1. PdPtGa₂Al intermetallic [P3m1, trigonal], (01-11) slab, slab: large: RPBE DFT (RPBE) adsorption energy for O* 0.24 eV, RPBE-calculated adsorption energy E_ads for CO -0.67 eV, RPBE ΔΔE_ads (O − CO) 0.91 eV
2. Fe2Pd5Pt2 [C2/m], (001) surface, slab: large: RPBE DFT (RPBE) adsorption energy for O* 2.03 eV